Calculated properties

- otherwise clean Si(001)-2×1, band of the bend of SiH bonded to two Si and Sn (the lower in wavenumber of 2 such; one mode per cell) at the reacting site before the step H* + H* → H2(g) (at the two atoms of one dimer (Si-H and Sn-H)), 2.4 nm² cell: r2SCAN+rVV10 (remark: not checked against measurements) IR intensity per cell with the field normal to the surface 0.1 km/mol
- rhombohedral perovskite lanthanum aluminate, point defect Ni_Al, overall spin moment 1 μB when the defect charge is 0, 2 μB when it is -1: r2SCAN meta-GGA (remark: such values missed their lab check) full width at half maximum of the emission band at 0 K for electron capture at charge 0 0.58 eV
- hydroxylated monoclinic HfO2 (-111) facet with 2.3 terminal OH and 2.3 μ-OH groups per nm², O atom (in C4H11O3Si; bonded to H and Si) of the adsorbed product of the step O-Si(OEt)3* + H2O → O-Si(OH)(OEt)2* + EtOH (earlier: Si(OEt)4 binds at O-H and loses OEt as EtOH), coverage = 0.76/nm2: PBEsol ΔSCF on r2SCAN+rVV10 geometries (remark: its lab check passed, but had no case like this; the product may have lower forms) O 1s BE (vs. E_vac of the adsorbate-free surface, one-point calibration to experiment) 536.97 eV, ΔBE(O 1s) vs. the substrate peak 1.62 eV
- aluminum arsenide, point defect V_As, overall spin moment 1 μB when the defect charge is +2, 0 μB when it is +1: HSE06 hybrid DFT (remark: one charge is never the lowest (negative U); other motions may carry the capture; from an extrapolated curve; such barriers missed their lab check, and real ones can be far lower) Marcus-theory energy barrier to electron capture, initial charge +2 0.52 eV
- zirconium silicate (I41/amd, no. 141), (V_O + H_i) complex, charge -2, spin 1/2, about C1 symmetry, nucleus: O with 1 Si at 1.72 Å and 2 Zr at 2.11 to 2.23 Å, 3.81 Å from the atom with the most spin: HSE06 hybrid DFT isotropic hyperfine interaction with the oxygen-17 nucleus -16.3 MHz, anisotropic part b of the ¹⁷O hyperfine interaction (A∥ = a_iso + 2b) -1.78 MHz, Voronoi spin population of the atom 0.013 electrons, local s-channel spin population (PAW-sphere projection) 0.002 electrons, integrated p spin density inside the atomic PAW sphere 0.007 electrons
- CH3O on EtCp-precovered Ru(10-15) (1.8 EtCp/nm²), in-plane cell area 1.69 nm²: optB88-vdW//rev-vdW-DF2 (remark: the same calculation in rev-vdW-DF2 missed its lab check on clean surfaces) formation energy referenced to gas-phase CH4, H2O and H2 -0.02 eV
- reaction Si(CH3)3(OCH(CH2N(CH3)2)(CH3))* → Si(CH3)2(OCH(CH2N(CH3)2)(CH3))* + CH3* on Cu(111): optB88-vdW//rev-vdW-DF2 (remark: not checked against measurements) reaction energy E_rxn, non-interacting separate adsorbates 0.54 eV
- amorphous InGaZnO4 of low density (5.24 g/cm³), O vacancy holding one H (charge 0; as H on metal; the missing O was bonded to 2 In and 2 Zn; nearest metals In at 2.0 Å, Zn at 2.2 Å, Zn at 2.2 Å, In at 2.2 Å and Ga at 2.7 Å): HSE06 on r2SCAN geometries (remark: not checked against measurements; a learned potential made the glass; it may ionize in a larger cell; this form is never the stable one in HSE06) rms width of the whole ESR spectrum from In, Ga and H hyperfine coupling 66.8 mT, square root of the second central moment of the full EPR spectrum due to In, Ga and H hyperfine interactions without the nucleus contributing most 20.0 mT, spin participation ratio (as a fraction of a cell of about 170 atoms) 0.039
- bare Cu2O(111), surface O atom (bonded to 2 Cu, and to C of the adsorbate; 0.1 Å above the adsorbate-free surface's top heavy atom) beside intact adsorbed Mo(CO)6, coverage 0.81 per nm²: r2SCAN+rVV10 (remark: another termination may be more stable; the surface is metastable, as it has a lower form; partly dissociated, with a bond stretched by over 18%; includes a rearrangement of the slab; a bond of the surface opens) d_min(O–Cu) 1.83 Å, longest O-Cu bond distance 2.11 Å, r(O_surf–C_ads) 1.32 Å
- non-crystalline In–Ga–Zn oxide with [In]:[Ga]:[Zn] = 2:3:1, In atom (with a share of the trapped electrons; neighbours O at 2.12, 2.12, 2.13 and 2.16 Å; nearest metal Ga at 3.07 Å; 2.04 Å from the defect) at an O vacancy (charge 0; the missing O was bonded to 2 In and 2 Ga; nearest metals Ga at 1.6 Å, In at 2.0 Å, In at 2.2 Å, Ga at 2.2 Å and Zn at 3.5 Å): r2SCAN meta-GGA (remark: not checked against measurements; a learned potential made the glass; with the core hole its sign may differ) initial-state ΔBE(In 1s) vs. the In mean in the defect-free film 0.34 eV, In 1s binding energy shift in the initial-state approximation, relative to the same atom without the defect 0.27 eV
- freestanding (010)-oriented HfO2 thin film 6 cation layers thick, cut from the ferroelectric orthorhombic Pca2_1 phase, P ∥ c, bare 2×1 slab cell, 2 Y-for-Hf substitution(s) and 1 O vacancy per 53 Å², dopants mid-film: PBEsol on r2SCAN+rVV10 geometries (remark: not checked against measurements; includes the doped film's leaving its phase; its sign can depend on which middle layer the dopants took) dopant-induced change in the vacuum energy difference across the slab (surface with higher E_vac before doping minus the opposite surface) -0.34 eV
- CH2CHCH2O* dissociation to CH2CHCHO* + H* at the (111) surface of nickel: RPBE//rev-vdW-DF2 (remark: not checked against measurements) reaction energy E_rxn, non-interacting separate adsorbates -0.38 eV
- RhCl adsorbed on Rh(100): optB88-vdW//rev-vdW-DF2 (remark: the same calculation in rev-vdW-DF2 missed its lab check) E_form (ref. Rh(s), HCl(g), H2(g)) -0.59 eV
- clean θ-TaN(0001) (Ta-terminated), ordered monolayer of the carboxylic acid C19H38O2 (R-COOH → RCOO* + ½ H2, R = octadecyl), Γ = 4.48 molecules nm⁻², 1/cell: r2SCAN+rVV10 on rev-vdW-DF2 geometries (remark: this kind of calculation missed its lab check; such changes were mostly too negative; a carboxylate has bent over, and binds through its carbon too) coating-induced work function change -2.54 eV
- amorphous In-Ga-Zn oxide (In:Ga:Zn = 2:1:1), Zn atom (bonded to 4 O; 3.28 Å from the defect) at interstitial H (charge -1; as H on metal; nearest metals In at 1.8 Å, Ga at 1.9 Å, Ga at 2.7 Å, Ga at 3.2 Å and In at 3.2 Å): LAK on r2SCAN geometries (remark: such values missed their lab check; a learned potential made the glass; the structure isn't a minimum in HSE06; usually not the lowest form at this charge; includes a lasting rearrangement of the glass) ⁶⁷Zn quadrupolar coupling constant C_Q 30.0 MHz
- surface step WCl6* + Si* → WCl5* + SiCl* on the Si-terminated tetragonal WSi2(112) surface carrying 14.5 preadsorbed Si per nm², in-plane cell area 1.24 nm²: optB88-vdW//rev-vdW-DF2 (remark: the same calculation in rev-vdW-DF2 missed its lab check on clean surfaces' barriers; the layer rearranges into a lower form than its reference; an adsorbed state may be short-lived; the surface itself rearranges; the search may have missed a lower arrangement of the layer) activation barrier from reactants adsorbed at infinite separation 1.08 eV